Simulation summary

With HSE06-D3(BJ)//r2SCAN+rVV10 with a ωB97M-V cluster correction, we obtain for the reaction O-GeH3* + H2O → O-GeH2(OH)* + H2 (co-reactant's ligand exchange; following O-H* + Ge2H6 → O-GeH3* + GeH4; the grafted Ge is bonded to one O of the surface; GeH3 = germyl) on α-cristobalite SiO2(101) with 4.9 single silanols per nm² (1.63 nm² cell) (remark: not checked against measurements) an E_ads before reaction (negative = bound) of -0.69 eV, a ΔE from infinitely separated reactants to infinitely separated products of -0.52 eV, a ΔE (separated reactants → adsorbed products, before desorption) of -0.62 eV and a volatile by-product desorption energy of 0.10 eV.
With RPBE on r2SCAN geometries, we obtain for Fe migration by the vacancy mechanism in V2N [P-31m] (on V's site, paired with a vacancy of V, rich limits set by the pure elements or spontaneous vacancies, ignoring other compounds) (remark: the same calculation in r2SCAN missed its lab check; diffusion in real samples may be far faster) an activation energy of diffusion with equilibrium vacancies, V-rich of 4.56 eV and an activation energy of diffusion with equilibrium vacancies, N-rich of 3.29 eV.
Calculations on a single tin atom adsorbed on a suspended InSe monolayer with r2SCAN+rVV10 (remark: such values missed their lab check) yield a transition level ε(+2/+1) measured from the VBM of 0.31 eV, a transition level ε(+2/+1) measured down from the CBM of 1.76 eV, a defect level ε(+2/+1) with respect to the vacuum level of -5.96 eV, a transition level ε(+1/0) measured from the VBM of 1.27 eV, a transition level ε(+1/0) measured down from the CBM of 0.80 eV and a defect level ε(+1/0) with respect to the vacuum level of -5.00 eV.
With HSE06 hybrid DFT, we obtain for substitutional chromium on the titanium site in anatase titanium(IV) oxide [I41/amd] (charge +2, spin 1, about Cs symmetry, nucleus: O with 2 Ti at 1.92 to 1.94 Å and 1 Cr at 2.06 Å, 2.06 Å from the atom with the most spin) (remark: a lower, rearranged state exists; the ground state is unsure) a ¹⁷O A-tensor eigenvalue of smallest magnitude of 1.99 MHz, a principal component of A(¹⁷O) with the second-largest magnitude of 4.58 MHz, a ¹⁷O A-tensor eigenvalue of largest magnitude of -6.28 MHz and a core contribution to the ¹⁷O Fermi contact term of 1.42 MHz.
With TASK on r2SCAN+rVV10 geometries, we obtain for Mo-site-doped 2H-MoS2 (P63/mmc) with an atomic ratio Nb/(Mo + Nb) of 3.12% (5.8×10²⁰ cm⁻³) (bulk layered crystal, periodic array of neutral dopants, at the undoped r2SCAN+rVV10 lattice, no spin-orbit coupling) (remark: the same calculation in HSE06 missed its lab check; the band edge that is followed isn't the host's outermost in this method) a calculated doped-minus-undoped band gap difference using the host-like band edges of -0.043 eV.
With r2SCAN+rVV10//rev-vdW-DF2, we obtain for the reaction Ir(C2H4)2(acac)* → Ir(C2H4)(acac)* + C2H4* on Ir(211) precovered with 7.7 O per nm² (1.82 nm² cell, acac: acetylacetonate) (remark: the same calculation in rev-vdW-DF2 missed its lab check on clean surfaces' barriers; DFT didn't follow the whole path; the clean surface's value is doubtful; it binds differently on the clean surface) a transition-state energy relative to that on the clean surface, both referenced to the gas phase of 1.74 eV.
With DD-RSH-CAM, we obtain for substitutional erbium on the molybdenum site in rhombohedral moly disulfide (remark: the carriers may be the host's own; this method missed its lab check; 4f levels left out) a transition level ε(-1/-2) measured from the VBM of 0.66 eV and a transition level ε(-1/-2) measured down from the CBM of 0.66 eV.
Calculations on an In atom (bonded to 6 O at 2.06 to 2.53 Å) in amorphous In-Zn-O with In:Zn = 2:1 (defect-free, quenched sample 7) with r2SCAN with semicore states (remark: such values missed their lab check, which had only other elements; a learned potential made the glass) yield a QCC C_Q for In-115 of -289 MHz.